Calculated properties

With HSE06 ΔSCF on r2SCAN geometries, we obtain for an O atom (neighbours Ga at 1.83 Å (which has 4 O), Ga at 1.90 Å (4 O), Ga at 2.12 Å (4 O); 2.57 Å from the defect) at interstitial H (charge -1; as H on metal; nearest metals Ga at 1.5 Å, Zn at 2.1 Å, Ga at 2.7 Å, Zn at 2.9 Å and Ga at 3.1 Å) in amorphous Ga-Zn oxide (Ga:Zn = 1:1) (remark: not checked against measurements; a learned potential made the glass; usually not the lowest form at this charge; includes a lasting rearrangement of the glass; without the cell's charged background, about 0.2 eV higher per unit of positive charge) a core-level O 1s binding-energy shift (relative to its element's mean in the defect-free film) of 0.24 eV.

With HSE06 + a hydrogenic model with r2SCAN's band mass, we obtain for an Au substitutional on In in w-indium nitride (remark: an unsure finite-size correction; spin-orbit coupling matters here, and is left out; less sure for a partly filled d or f shell; this method missed its lab check) a transition level above valence band (+2/+1) of 0.66 eV, a transition level below conduction band (+2/+1) of 0.02 eV, a transition level above valence band (+1/0) of 0.68 eV and a transition level below conduction band (+1/0) of 0.00 eV.

Calculations on an additional C atom in a-Ti47N33O20 (in one cell, at the highest saddle of the easiest endless path, with nearby atoms N 1.38, Ti 1.97, Ti 1.98, Ti 2.02 Å away, without zero-point energy) with r²SCAN (remark: not checked against measurements; an unconverged hop may be higher; for H in metallic glasses such barriers are mostly above the measured ones; a learned potential made the glass) yield an activation energy of permeation (per atom, from diamond) of 3.32 eV.

Calculations on a shorted capacitor of tetragonal (P4mm) PbZr0.5Ti0.5O3 (001) between TiC(001) electrodes (17 cation planes thick, ending in (Zr,Ti)O2, ordered alloy, rock-salt TiC strained to fit the film, abrupt single-domain model, at the interface that the polarization points away from) with r2SCAN+rVV10 (remark: not checked against measurements; the electrode is strained by up to 7.7%) yield an areal density of contacts from the film's O to the electrode's Ti of 12.6 per nm², a shortest length of contacts from the film's O to the electrode's Ti of 2.01 Å, a mean length of contacts from the film's O to the electrode's Ti of 2.01 Å, an areal density of contacts from the film's Zr to the electrode's C of 3.1 per nm², a shortest length of contacts from the film's Zr to the electrode's C of 2.46 Å and a mean length of contacts from the film's Zr to the electrode's C of 2.46 Å.

With HISS, we obtain for the complex formed by N on a lattice site and the O interstitial in diamond-cubic germanium (Fd-3m) (net spin 0 μB at charge +1 and 1 μB at charge 0) (remark: one vibration describes it poorly; such values missed their lab check) a Huang Rhys factor (charge +1, from the geometry of charge 0) of 19, an effective phonon energy (charge +1, along the +1/0 configuration coordinate) of 20 meV, a Huang Rhys factor (charge 0, from the geometry of charge +1) of 33 and an effective phonon energy (charge 0, along the +1/0 configuration coordinate) of 13 meV.

Calculations on the gas-phase dissociation MoCl5(thf)⁻ → MoCl4(thf) + Cl⁻ (thf: tetrahydrofuran) with ωB97M-V//ωB97X-D3(BJ) (remark: not checked against measurements; far from the other functionals) yield a dissociation energy at 0 K of 2.09 eV.

With PBEsol + non-self-consistent spin-orbit coupling on rescaled r2SCAN geometries, we obtain for a free-standing 0.42 nm thick (10-11) film of Re (P63/mmc) (4 atomic layers, both faces Re-terminated and cut 0.35 Å above the next layer, 300 K, current along [1-210]) (remark: not checked against measurements; very sensitive to the Fermi level) a ballistic conductance per width of 6.22 G₀/nm, a ballistic conductance per cross-sectional area of 1.15 ×10¹⁵ S/m², a ratio to the bulk's ballistic conductance per area of 1.18 and a ratio to the bulk's conductivity (at the same constant relaxation time) of 0.836.

Calculations on an In atom (bonded to 5 O at 2.06 to 2.17 Å) in In-Zn-O in the amorphous phase (In:Zn at. ratio 1:1) (defect-free, quenched sample 5) with LAK on r2SCAN geometries (remark: such values missed their lab check, which had only other elements; a learned potential made the glass) yield a quadrupole coupling C_Q of ¹¹⁵In of -71 MHz.